{"formula": "polar orthorhombic ZrO2 with Ti substituting for 6.25% of the cations", "case": "film orientation (001), biaxial strain +1%, one Zr30Ti2O64 SQS, switching path: uniform, via Pbcm, oxygen through the cation planes", "xc": "r²SCAN+rVV10", "mean travel of the anions relative to the cations [Å]": 0.744, "effective charge of an anion over its travel [e]": -2.05}
{"formula": "near-interface Si dangling bond with two Si and one Ge back-bonds in the HfO2/SiO2/Si-strained Si0.5Ge0.5(001) stack", "case": "0.6 Å into the Si0.5Ge0.5 from interface 4, the lower (001) face of Si0.5Ge0.5 against SiO2, total charge 0, reaction: Si• + H2 → Si-H + H", "xc": "HISS", "remark": "one path at one site in one model; the released atom ends up bonded, not free; more than one step, with one saddle converged; the same calculation in HSE06 missed its lab check", "forward barrier [eV]": 1.07}
{"formula": "H-covered Si(001)-2×1, with its top two layers of Ge", "case": "reaction H* + H* → H2(g) (recombinative desorption) at the two atoms of one dimer (Ge-H and Ge-H), 2.36 nm² supercell", "xc": "HSE06-D3(BJ)//r²SCAN+rVV10", "remark": "r2SCAN+rVV10 missed its lab check on barriers; a higher saddle may lie on the way; a lower path may exist; other bonds change too; the surface rearranged as it relaxed", "activation barrier [eV]": 2.28, "reverse barrier (from the adsorbed products) [eV]": 0.95}
{"formula": "dissociative attachment of an electron to an isolated NiCl2(thf) molecule to give atomic chlorine and a NiCl(thf)⁻ anion made up of loosely bound fragments", "case": "thf: tetrahydrofuran", "xc": "ωB97M-V//ωB97X-D3(BJ)", "remark": "not checked against measurements; a ground state's spin is unsure", "thermochemical threshold energy at 0 K [eV]": 3.13}
{"formula": "substrate-free HfO2 film with a thickness of 8 cation layers, cut parallel to the (110) plane of the polar Pca21 crystal", "case": "P ∥ c, 1 × (O → NH) per face, 36 Å² cell", "xc": "one-shot HSE06 on r²SCAN+rVV10 orbitals and geometries", "remark": "not checked against measurements; sensitive to the arrangement of H; the k-mesh can miss a band edge", "ionisation energy (mean of both faces) [eV]": 6.14, "electron affinity (mean of both faces) [eV]": 1.28, "calculated band gap (counting any surface states) [eV]": 4.86}
{"formula": "charge-compensated Sc-doped tetragonal ZrO2 (P42/nmc) with Sc on 18.8% of cation sites and vacancies on 4.69% of O sites", "case": "cell and ions relaxed to zero stress, single Zr26Sc6O61 SQS cell", "xc": "HSE06 on r²SCAN+rVV10 geometries", "remark": "not checked against measurements; a more distorted form of the stress-free polar phase is lower", "highest filled level relative to the polar Pca21 phase's (aligned at the anions) [eV]": -0.08, "lowest empty level relative to the polar Pca21 phase's (aligned at the anions) [eV]": 0.44}
{"formula": "AlH2 adsorbed on Al-terminated RuAl(100)", "xc": "RPBE//rev-vdW-DF2", "remark": "the same calculation in rev-vdW-DF2 missed its lab check", "formation energy (against Al(s) and H2(g)) [eV]": -0.29}
{"formula": "Si–Si bond breaking by HCl attack on Si(SiH3)2(OH)-SiH3 in water (cluster model for Si)", "case": "direct mechanism with no adduct intermediate, 3 additional explicit waters, preformed etchant complex at 1 mol/L", "xc": "ωB97M-V/C-PCM//B3LYP-D4", "remark": "this method missed its lab check", "Gibbs energy of the reactant complex relative to the separated reactants (25 °C) [kJ/mol]": 16.6, "Gibbs energy of the transition state relative to the separated reactants (Si-Cl forms, Si-Si breaks and 2 H transfers, 25 °C) [kJ/mol]": 132.5, "Gibbs energy of the product complex relative to the separated reactants (25 °C) [kJ/mol]": -57.1}
{"formula": "hydroxylated α-Al2O3(0001) surface with 15.3 bridging OH groups per nm²", "case": "C atom (in C7H9Ru; bonded to 3 C and Ru) of the adsorbed product of the step O-H* + Ru(EtCp)2 → O-Ru(EtCp)* + EtCpH, adsorbate coverage of 0.73 per nm²", "xc": "r²SCAN on r²SCAN+rVV10 geometries", "remark": "the product may have lower forms", "Bader charge of C (ground state) [e]": -0.08, "Bader charge of C (with the core hole, counting its charge) [e]": -1.17, "adsorbate's gain of Bader electrons with the core hole (which overstates the charge transfer)": 0.22}
{"formula": "model 2 of the a-SiO2/a-InGaZnO4 interface with a nearby oxygen vacancy", "case": "3.4 Å into the amorphous InGaZnO4 from interface 2, total charge +1, reaction: H in the O vacancy → the vacancy + H on a nearby anion", "xc": "HISS", "remark": "one path at one site in one model; an end point may not be fully relaxed; not checked against measurements", "forward barrier [eV]": 1.64, "reverse barrier [eV]": 1.49, "reaction energy (final less initial state) [eV]": 0.15}
{"formula": "Os-enriched APB on (1 0 0) with fault vector 1/2[1 -1 1] in CsCl-type OsAl", "xc": "r²SCAN + Landauer transport", "remark": "this method missed its lab check on pure metals' clean boundaries", "specific resistance [fΩ m²]": 4.29, "mean electron reflection probability [%]": 84.4, "Landauer conductance per area [×10¹⁵ S/m²]": 0.1966}
{"formula": "SiH2Br2 adsorbed on Si/Ti-terminated C54-TiSi2(131) (axes a < b < c)", "xc": "RPBE//rev-vdW-DF2", "remark": "the same calculation in rev-vdW-DF2 missed its lab check; an adsorbate has partly split; some starts fell apart, so it may be short-lived", "adsorption energy (negative if bound) [eV]": -0.79, "formation energy (against HBr(g), SiH4(g) and H2(g)) [eV]": -2.18}
{"formula": "amorphous In-Zn oxide (In:Zn = 1:2)", "case": "In atom (bonded to 5 O; to 6 O without the defect; 2.32 Å from the defect) at an O vacancy holding one H (charge +1; as H on metal; the missing O was bonded to 1 In and 3 Zn; nearest metals Zn at 1.6 Å, Zn at 2.3 Å, In at 2.3 Å, Zn at 2.9 Å and Zn at 3.6 Å)", "xc": "LAK on r²SCAN geometries", "remark": "such values missed their lab check, which had only other elements; a learned potential made the glass; includes a lasting rearrangement of the glass; the sign means little, as η is near 1", "quadrupole coupling C_Q of ¹¹⁵In [MHz]": 281}
{"formula": "gaseous CuCl(py)", "case": "name: chloro(pyridine)copper", "xc": "binary-encounter-Bethe (BEB) theory on Hartree-Fock orbitals with an ωB97M-V threshold", "remark": "not checked against measurements; its ionization threshold is unsure; Hartree-Fock's electronic state may differ from DFT's", "electron-impact ionization rate coefficient (Maxwellian electrons, kT = 2 eV) [m³/s]": 7e-16, "electron-impact ionization rate coefficient (Maxwellian electrons, kT = 3 eV) [m³/s]": 4.5e-15, "electron-impact ionization rate coefficient (Maxwellian electrons, kT = 5 eV) [m³/s]": 2.5e-14, "electron-impact ionization rate coefficient (Maxwellian electrons, kT = 10 eV) [m³/s]": 1.2e-13}
{"formula": "amorphous In-Ga-Zn oxide (In:Ga:Zn = 3:2:1)", "case": "O atom (bonded to 3 Ga; 2.71 Å from the defect) at an O vacancy (charge 0; the missing O was bonded to 2 In and 2 Ga; nearest metals In at 2.1 Å, In at 2.1 Å, Ga at 2.1 Å, Ga at 2.4 Å and In at 3.5 Å)", "xc": "r2SCAN meta-GGA", "remark": "such values missed their lab check; a learned potential made the glass", "quadrupole coupling C_Q of ¹⁷O [MHz]": 5.05, "field-gradient asymmetry η": 0.16}
{"formula": "adsorbed HCOOH on Cu(111)", "xc": "r²SCAN+rVV10//rev-vdW-DF2", "remark": "the same calculation in rev-vdW-DF2 missed its lab check on binding energies", "harmonic free energy of adsorption at 10 Pa (200 °C) [eV]": 0.54, "harmonic free energy of adsorption at 10 Pa (300 °C) [eV]": 0.77, "harmonic free energy of adsorption at 10 Pa (400 °C) [eV]": 1.00}
{"formula": "Ge vacancy near the interface of SiO2 on relaxed Si0.75Ge0.25(001)", "case": "7.9 Å into Si0.75Ge0.25 from interface no. 1, site having 1 Ge and 3 Si atoms as bonding partners", "xc": "HSE06 hybrid DFT", "remark": "one site in one model", "net spin moment (charge state -2) [μB]": 0.00, "shortest distance across the vacancy, Si-Si (charge state -2) [Å]": 2.66}
{"formula": "Si44N62H26 supercell representing amorphous SiN:H with 20 at% H", "case": "one CO2 molecule, most stable site in a single supercell, center 1.85 Å from the nearest unperturbed host atom, shortest guest–host distance d(O–H) = 2.11 Å", "xc": "r²SCAN on r²SCAN+rVV10 geometries", "remark": "not checked against measurements; the glass is a bond-switching model; for the intact gas, which may also react with the glass", "solution energy (from the free gas, negative if bound) [eV]": 0.74}
{"formula": "diamond (carbon)", "case": "interstitial Si atom (Si_i), dopant-favourable growth limit, μ_Si − μ_Si(elemental) = -0.7 eV", "xc": "r²SCAN with HSE06 band edges", "remark": "a lower state may be missing; an unsure finite-size correction; not checked against measurements", "formation energy with Fermi level at valence band top (charge +2) [eV]": 15.47}
{"formula": "HF/NiAl(110) with mixed Al/Ni termination", "xc": "rev-vdW-DF2", "shortest bond from adsorbate F to surface Al [Å]": 2.41, "F-H bond length within the adsorbate [Å]": 0.96}
{"formula": "α-cristobalite SiO2(101) with 4.9 single silanols per nm²", "case": "N atom (in C12H34N4Zr; bonded to 2 C and Zr; one of 2 alike) of reacted Zr(NEtMe)4 (turned into C12H34N4Zr (with H2 from the slab, on O)), coverage 0.61 per nm²", "xc": "r²SCAN on r²SCAN+rVV10 geometries", "remark": "other products may be lower", "Bader charge of N (ground state) [e]": -1.31, "Bader charge of N (with the core hole, counting its charge) [e]": -1.21, "adsorbate's gain of Bader electrons with the core hole (which overstates the charge transfer)": 0.11, "range of the initial-state N 1s shifts over the like atoms (highest less lowest) [eV]": 0.14}
{"formula": "amorphous In-Ga-Zn oxide (In:Ga:Zn = 2:1:1)", "case": "nearest metal to an H on metal at interstitial H (charge -1)", "xc": "HSE06 ΔSCF on r²SCAN geometries", "remark": "not checked against measurements; a learned potential made the glass; some sites include a lasting rearrangement of the glass; most sites probably have a lower form", "scatter (1σ) of the core-level Ga 2p binding-energy shift (over 7 sites where that is Ga) [eV]": 0.21, "scatter (1σ) of the core-level In 3d binding-energy shift (over 10 sites where that is In) [eV]": 0.26, "scatter (1σ) of the core-level Zn 2p binding-energy shift (over 10 sites where that is Zn) [eV]": 0.22}
{"formula": "gas-phase dissociation Hf(tBu)Cl3⁺ → Hf(tBu)Cl2⁺ (rearranged) + Cl", "xc": "ωB97M-V//ωB97X-D3(BJ)", "remark": "not checked against measurements", "dissociation energy at 0 K [eV]": 3.71}
{"formula": "Si(110), with one H on each top Si atom", "case": "reaction Si-H* + SiH3Me → Si-SiH2Me* + H2 (SiH3Me = methylsilane), 1.25 nm² cell, gas at 10 Pa", "xc": "transition-state theory on HSE06-D3(BJ)//r²SCAN+rVV10", "remark": "r2SCAN+rVV10 missed its lab check on sticking probabilities; a lower path may exist", "log10 of the net rate per site in s⁻¹, ignoring competing reactions (150 °C)": -24.4, "log10 of the net rate per site in s⁻¹, ignoring competing reactions (250 °C)": -19.4, "log10 of the net rate per site in s⁻¹, ignoring competing reactions (350 °C)": -16.0, "log10 of the net rate per site in s⁻¹, ignoring competing reactions (450 °C)": -13.5}